Simulation summary

According to DFT-r2SCAN, Nd3Mn4Sn4 (Immm) (remark: 4f moments left out) has a net magnetic moment of 0.00 μB per atom.
At the DFT-r2SCAN level, the (31-1) surface plane of Ta4O9 (C2/c) shows a surface energy of 1.11 J/m².
At the DFT-r2SCAN level, Nb10Si6P (P-31m) (spin-restricted) shows a density of 6.94 g/cm³, a cohesive energy of 6.38 eV/atom and a states at Fermi level of 0.539 per eV per atom.
According to DFT-r2SCAN, GdHO (Pnma) has a volume of 13.2 Å³ per atom.
At the r2SCAN+D4 level, Bi2SbTe3 (P-3m1) shows a net magnetic moment of 0.00 μB per atom.
According to DFT-r2SCAN, monoclinic ScOF (P21/c) has a formation energy of -4.08 eV per atom.
According to r2SCAN+U, scaled to measurement, ordered Na0.75Li0.25Mg0.5Zn0.5F3 (I4_1/acd) has an energy of Mn²⁺'s emission from r2SCAN+U of 1.86 eV.
According to DFT-r2SCAN, the (111) surface plane of L12 Pd3Au has an adsorption energy of whole H2O in r2SCAN of -0.37 eV.
At the DFT-HSE06 level, RaHfS3 (I4/mcm) shows a computed band gap of 1.83 eV.
According to DFT-HSE06, TlIn(BO3)2 (R32) has a computed band gap of 3.05 eV.
According to G0W0@r2SCAN (with r2SCAN's spin-orbit coupling added), LiGa2AsS2 (I-4m2) has a computed least direct gap by G0W0 with spin-orbit coupling of 2.41 eV and a computed excess of the least direct gap over the band gap by G0W0 with spin-orbit coupling of 0.00 eV.
At the DFT-r2SCAN level, RbTa8C4Se8 (P-3m1) shows a formation energy of -0.96 eV per atom.
According to DFT-r2SCAN, Zr2TiC3 (P-3m1) has a shear modulus of 172 GPa and a Young's modulus of 416 GPa.
At the r2SCAN+rVV10 level, MgRh2Si (Fm-3m) (elements: metals) shows an energy of the cheapest swap of two unlike atoms of 0.28 eV.
According to DFT-r2SCAN, Sc2MoN4 (Pnma) has a volume of 13.0 Å³ per atom.
At the DFT-r2SCAN level, the (103) surface plane of V3WRe4OsAl (I4/mmm) shows a surface energy of 3.58 J/m².
According to r2SCAN+rVV10, In7Te10 (R32) has a density of 5.59 g/cm³, an energy above competing phases of -2 meV/atom and a cohesive energy of 2.99 eV/atom.
At the DFT-r2SCAN level, Ni3Cr4O9 (C2/c) shows a net magnetic moment of 0.00 μB per atom.
According to DFT-PBEsol, Y16Zr21N40 (R-3m) has a bulk modulus of 209 GPa.
According to DFT-r2SCAN, LuTiO3 (Pnma) has a largest atomic moment of 0.66 μB, a magnetisation of 0.21 T and a lead of parallel spins over the best other order of 9 meV per magnetic atom.
At the r2SCAN+U level, Mn2ScNbO6 (R3) shows a formation energy of -2.87 eV per atom.
At the DFT-HSE06 level, NaAgGeF6 (P321) shows a net magnetic moment of 0.00 μB per atom.
According to DD-r2SCANH with spin-orbit coupling, BaBiInWO6 (P21/m) has a computed band gap of 2.78 eV.
At the r2SCAN+rVV10 level, CsNa2Li9Si12O30 (P-1) shows a volume of 13.0 Å³ per atom.